Simulation summary

[DFT (PBEsol)] β-Si3N4(0001) functionalized with NH2 at 6.0/nm² and NH at 6.0/nm², band of the antisymmetric Si-C stretch of CH3 bonded to Si (mixed with the rock of CH3 bonded to Si; skeletal bend at Si bonded to two C, Cl and N; one mode per cell) at the reacting site after the step N-H* + SiMe3Cl → N-SiMe2Cl* + CH4, 1.5 nm² cell (remark: not checked against measurements; the product may have lower forms; rough, from few k-points): infrared intensity (per cell, summed over both in-plane directions) = 110 km/mol
[DFT (PBEsol)] (2×1)-reconstructed Si(100) surface with each dimer capped by one NH2 and one H and all NH2 on the same side of the row, band of the symmetric N-H stretch of weakly hydrogen-bonded NH2 bonded to Si (one mode per cell) at the reacting site after the step N-H* + SiMe3(NMe2) → N-SiMe3* + HNMe2, 1.2 nm² cell (remark: not checked against measurements; the product may have lower forms; rough, from few k-points): infrared intensity (per cell, summed over both in-plane directions) = 9.1 km/mol
[r2SCAN+rVV10] alpha-cristobalite SiO2 (101) surface carrying 4.9 × 10¹⁴ single silanols/cm², band of the Si-O stretch of O bonded to Hf and Si (mixed with the Hf-O stretch of O bonded to Hf and Si; motion of the slab's own bonds; one mode per cell) at the reacting site before the step O-Hf(C5H5)(NMe2)2* → O-HfH(C5H5)(NMe2)* + MeN=CH2 (earlier: HfCp(NMe2)3 binds at O-H and loses NMe2 as HNMe2), 1.6 nm² cell (remark: not checked against measurements): infrared intensity (per cell, field normal to the surface) = 340 km/mol
[r2SCAN+rVV10] otherwise hydrogen-terminated 4H-SiC(11-20) surface, band of the Si-H stretch of SiH bonded to three C (the higher in wavenumber of 2 such; 2 modes per cell) at the reacting site before the step SiH4(g) → SiH3* + H* (at two bonded surface atoms (bare Si and bare C)), 1.1 nm² cell (remark: not checked against measurements): infrared intensity (per cell, field normal to the surface) = 41 km/mol
[DFT (PBEsol)] hydroxylated (-111) surface of monoclinic HfO2 with 2.3 terminal OH/nm² and 2.3 bridging OH/nm², band of the umbrella of CH3 bonded to C (one mode per cell) at the reacting site after the step OH* + EtSH → SEt* + H2O, 1.3 nm² cell (remark: not checked against measurements; the product may have lower forms; rough, from few k-points): infrared intensity (per cell, summed over both in-plane directions) = 4.6 km/mol
[r2SCAN+rVV10] otherwise H-covered Ge(110), band of the wag of SiH2 bonded to C and Ge (mixed with the rock of CH3 bonded to Si; Si-C stretch of CH3 bonded to Si; one mode per cell) at the reacting site after the step SiH3CH3(g) → SiH2CH3* + H* (at two bonded surface atoms (bare Ge and bare Ge)), 1.4 nm² cell (remark: not checked against measurements; this method's intensities are noisy on Si and Ge, and weak ones by twofold or more; the product may have lower forms): infrared intensity (per cell, field normal to the surface) = 9.0 km/mol
[DFT (PBEsol)] hydroxyl-terminated α-Al2O3(0001) (15.3 μ-OH/nm²), band of the bend of OH bonded to two Al (mixed with the bend of OH bonded to two Al and Hf; the 2nd highest in wavenumber of 3 such; one mode per cell) at the reacting site after the step O-H* + Hf(OMe)4 → O-Hf(OMe)3* + MeOH, 1.4 nm² cell (remark: not checked against measurements; the product may have lower forms): infrared intensity (per cell, field normal to the surface) = 1.0 km/mol